Simulation summary

At the r2SCAN with HSE06 band edges level, F on O's site in PdSeO4 (C2/c) (site 8f at 0.18 0.08 0.78) (remark: further charges may be stable) shows a zero-phonon line for electron capture in charge state 0 of 1.78 eV, a reorganization energy for electron capture by the q = 0 defect of 0.32 eV, an average phonon energy ⟨ħω⟩ for electron trapping at a defect of charge 0 of 55 meV, a S (Huang–Rhys, lower bound) for e⁻ capture at q = 0 of 5.7, a classical barrier height Eb for radiationless electron capture at defect charge 0 of 1.69 eV and a PL band maximum ħω_max for radiative capture of a CBM electron in charge state 0 of 1.46 eV.
According to r2SCAN with HSE06 band edges, a Cr-for-Al substitution (CrAl) in aluminum nitride (AlN) (No. 136) has a zero-phonon transition energy for hole capture by the q = 0 defect of 2.88 eV, a reorganisation energy λ for hole capture by a centre of charge 0 of 0.81 eV, a mean phonon energy of the q → q + 1 hole-capture transition with q = 0 of 81 meV, a Huang–Rhys factor S (lower bound, hole capture, q = 0) of 10.0, a classical barrier ΔEb for non-radiative hole capture in the 0 charge state of 1.32 eV and an emission peak energy for radiative hole capture in charge state 0 of 2.07 eV.